Simulation summary

Mg6MnAs2 [P3] was studied in r²SCAN+SOC (remark: doubtful: it includes the strain energy of another functional's geometry), where its energy measured from that of the P6̄2m ordering with an unlike-pair fraction of 50% equals 42.78 meV per atom.
Within hybrid DFT (HSE06), Zr6GeSb2 [P-62m] (P-62m order with 42% unlike pairs) (remark: doubtful: it includes the strain energy of another functional's geometry) is found to have an energy measured from that of the P6̄2m ordering with an unlike-pair fraction of 50% of 81.22 meV per atom.